First-principles data

MnB2SnO6 (R-3, rhombohedral), neutral H interstitial, 40 atoms/cell by r2SCAN+rVV10 => net spin magnetisation per cell 19 μ_B, largest on-site spin moment 4.388 μ_B
Cd4S3Se (P-4m2, tetragonal), neutral Cd vacancy (next to 2 S and 2 Se), 32 atoms/cell by optB86b-vdW (remark: doubtful: the moment doesn't fit the electron count, so bands are partly filled on this k-mesh) => net spin magnetisation per cell 0.650 μ_B, largest on-site spin moment 0.136 μ_B
Cd2GeAs4 (Pnma), Mo substituting for Cd, 1 in 8 by PBEsol+SOC (remark: doubtful: the moment doesn't fit the electron count, so bands are partly filled on this k-mesh) => net spin magnetisation per cell 1.278 μ_B, largest on-site spin moment 0.950 μ_B, magnitude of the largest atomic orbital magnetic moment 0.010 μ_B
trirutile VTa2O6, W replacing Ta, 1 out of 8 by DFT-r2SCAN (remark: not the ground state) => net spin magnetisation per cell 11 μ_B, largest on-site spin moment 2.193 μ_B
NaN3 (R-3m), neutral O interstitial, 32-atom cell by DFT-r2SCAN => net spin magnetisation per cell 2 μ_B
olivine-type cobalt(III) phosphate, Ir replacing Co, 1 out of 8 by BEEF-vdW (remark: not the ground state) => net spin magnetisation per cell 26 μ_B, largest on-site spin moment 2.931 μ_B
manganese(II) fluorosulfate (P-3, trigonal), neutral S vacancy, 33 atoms/cell by DFT (LDA) (remark: doubtful) => net spin magnetisation per cell 9 μ_B, largest on-site spin moment 3.382 μ_B
CaMnP2O7 (P-1), Cl substituting for O (site 7 of 7), 1 in 28 by DFT-r2SCAN => net spin magnetisation per cell 19 μ_B, largest on-site spin moment 4.582 μ_B
USbTe (P4/nmm, tetragonal), neutral Sb vacancy, 24 atoms/cell by DFT (LDA) (remark: doubtful) => net spin magnetisation per cell 20.05 μ_B
CaLi2Br4 (C2/m, monoclinic), Te replacing Br (3-fold site), 1 out of 20 by mBEEF => net spin magnetisation per cell 1 μ_B, largest on-site spin moment 0.474 μ_B
YBaBSe4 (P21/m, monoclinic), Cl replacing Se (site 1 of 3), 1 out of 16 by DFT-r2SCAN => net spin magnetisation per cell 1 μ_B, largest on-site spin moment 0.265 μ_B
Fe2LiKCs4F12 (R-3m, rhombohedral), Pb replacing Fe, 1 out of 4 by DFT-r2SCAN => net spin magnetisation per cell 16 μ_B, largest on-site spin moment 4.145 μ_B
KNaSr2Br6 (R3), neutral Br vacancy (site 1 of 2), 30-atom cell by DFT-r2SCAN => net spin magnetisation per cell 1 μ_B, largest on-site spin moment 0.057 μ_B
MgNiO3 (R-3), neutral Mg-on-Ni antisite, 40-atom cell by DFT (LDA) => net spin magnetisation per cell 2 μ_B, largest on-site spin moment 0.244 μ_B
TlK (P63/mmc, hexagonal), Au replacing Tl (site 1 of 2), 1 out of 16 by vdW-DF2 (remark: doubtful: the moment doesn't fit the electron count, so bands are partly filled on this k-mesh) => net spin magnetisation per cell 1.139 μ_B, largest on-site spin moment 0.054 μ_B
In5AlAs6 (P31m), neutral As vacancy (site 3 of 3), 36-atom cell by BLYP (remark: doubtful) => net spin magnetisation per cell 0.003 μ_B, largest on-site spin moment 0.000 μ_B
TlTaF6 (R-3), neutral Tl vacancy, 32-atom cell by DFT-r2SCAN (remark: doubtful) => net spin magnetisation per cell 0.250 μ_B, largest on-site spin moment 0.042 μ_B
chalcopyrite silver aluminum sulfide (I-42d, tetragonal), Ru replacing Al, 1 out of 10 by HLE16 => net spin magnetisation per cell 0.998 μ_B, largest on-site spin moment 0.789 μ_B
CdSbO3 (R3, rhombohedral), neutral F interstitial, 30 atoms/cell by TASK (remark: doubtful) => net spin magnetisation per cell 0.154 μ_B, largest on-site spin moment 0.043 μ_B
H2CuFe2As2O10 (P-1, triclinic), P replacing As, 1 out of 4 by AK13 (remark: not the ground state) => net spin magnetisation per cell 22 μ_B, largest on-site spin moment 4.171 μ_B
spinel ZnGa2O4 (Fd-3m), Ir substituting for Zn, 1 in 4 by DFT-r2SCAN => net spin magnetisation per cell 3 μ_B
stannite copper zinc germanium sulfide, Co replacing Zn, 1 out of 4 by r2SCAN+rVV10 => net spin magnetisation per cell 3 μ_B, largest on-site spin moment 2.298 μ_B
Bi3SbSe3Te3 (Cm, monoclinic), neutral F interstitial, 30 atoms/cell by HSE06+D3(BJ) (remark: doubtful) => net spin magnetisation per cell 0.500 μ_B, largest on-site spin moment 0.088 μ_B
GaIn3As3Sb (Pmm2, orthorhombic), neutral Sb vacancy, 32 atoms/cell by BLYP (remark: doubtful: the moment doesn't fit the electron count, so bands are partly filled on this k-mesh) => net spin magnetisation per cell 0.647 μ_B, largest on-site spin moment 0.122 μ_B